Cu (space group Fm-3m, #225), solute element Ga at the (111)-oriented free surface, unreconstructed, with the A step (close-packed, with a square microfacet), on the vicinal (557) surface with terraces 12.4 Å wide, one Ga per 7.6 Å of step, with Ga as an adatom on the terrace, in an fcc hollow | GGA-PBEsol | height h above the ideal (unrelaxed) terrace: 1.89 Å | d_min(Ga-Cu): 2.44 Å